First-principles data

Crystal	Space group	Case	Functional	Remark	Highest optical phonon frequency at Γ [cm⁻¹]
NaPF6	Fm-3m	+1.5% biaxial strain in the (001) plane	GGA-PBEsol	without LO-TO splitting	811